Calculated properties

free-standing (001) slab of polar orthorhombic (Pca21) HfO2 with 6 cation layers, [001] polar axis, 1×2 in-plane cell, 1 F⁻ per 52 Å² cell added to the positive side, each paired with one F replacing O on the negative side; r2SCAN+rVV10 (remark: not checked against measurements); change from the bulk in the spacing between cation layers 1 and 2 (counted from the polarization's positive face) -1.9 %; change from the bulk in the spacing between cation layers 2 and 3 (counted from the polarization's positive face) 1.7 %; change from the bulk in the spacing between cation layers 3 and 4 (counted from the polarization's positive face) 0.6 %; change from the bulk in the spacing between cation layers 4 and 5 (counted from the polarization's positive face) 1.5 %; change from the bulk in the spacing between cation layers 5 and 6 (counted from the polarization's positive face) 0.6 %
substrate-free ZrO2 film 6 cation layers thick, cut parallel to the (100) plane of the monoclinic P21/c crystal, H2O uptake: 1 per 28 Å² per face; r2SCAN+rVV10 (remark: not checked against measurements); change from the bulk in the spacing between cation layers 1 and 2 (counted from the surface, mean of both faces) 0.3 %; change from the bulk in the spacing between cation layers 2 and 3 (counted from the surface, mean of both faces) 0.2 %; change from the bulk in the spacing between cation layers 3 and 4 (counted from the surface, mean of both faces) -0.1 %